First-principles data

ωB97M-V without VV10//ωB97X-D3(BJ) run on gaseous Hf(GeH3)(NMe2)3, name: tris(dimethylamido)(germyl)hafnium (remark: not checked against measurements) finished: average static electronic dipole polarizability = 27.7 Å³
r2SCAN+rVV10//rev-vdW-DF2 run on reaction Ti(Cp)* + H* → Ti* + CpH* on Si/Ti-terminated Ti5Si3(0001) (remark: the same calculation in rev-vdW-DF2 missed its lab check; run without spin, with rev-vdW-DF2's change with spin added; the program warned about an electronic state; the path's real top is probably higher; only an estimate, as no saddle converged) finished: reaction barrier referenced to the separately adsorbed reactants = 3.22 eV
ωB97M-V/SMD//B3LYP-D4 run on first transition state in the aqueous cleavage of the Si-O bond of SiH2(SiH3)-OH (a cluster model of silicon) by F⁻, 3 further explicit waters, etchant at 1 mol/L, associative path; at this point: Si-F forms finished: WBI(Si–O_leaving) = 0.70, net atomic charge of the silicon centre from intrinsic atomic orbitals = 0.89 e, IAO charge q(O) of the leaving atom = -0.89 e, forming-bond Si–F Wiberg index = 0.16
HSE06 run on zinc oxide, Ag–vacancy complex (AgZn–VO), +2 charge state, S = 1/2, symmetry close to Cs finished: total spin population on the Ag atoms = 0.40 electrons, total spin population on the O atoms = 0.58 electrons, total spin population on the Zn atoms = 0.02 electrons